crystal, functional, electron barrier height [eV], work of separation W_sep [J/m2], depth at which the Fermi level lies in the slab's own bands [eV], log₁₀ ρc (n-type) [Ω cm²], log10 of the p-type contact resistance-area product [Ω cm²]
type-B NiSi₂ on silicon with platinum first at the interface and a substrate doping of 3 × 10²⁰ cm⁻³, LDA, 0.349, 2.39, 0.00, -9.06, -9.05